Simulation summary

| Crystal | Space group | Functional | Density [g/cm3] | Decomposition energy (negative if stable) [meV/atom] | Cohesive energy per atom [eV atom⁻¹] | Density of states at the Fermi level [per eV per atom] | experimental value |
|---|---|---|---|---|---|---|---|
| TlPd15Th4 | P4/mmm, no. 123 | r²SCAN | 12.54 | 3 | 5.20 | 0.11 | - |
| beta-niobium subnitride | - | r²SCAN | 8.21 | -149 | 6.94 | 0.37 | Nb2N (hexagonal, P63/mmc): density = 8.31 g/cm³ (theoretical density) |
| FeCo7 | Im-3m | r2SCAN+rVV10 | 8.88 | 4 | 5.03 | 0.83 | - |
| sigma-phase OsNb2 | - | r²SCAN | 12.43 | 3 | 7.29 | 0.72 | - |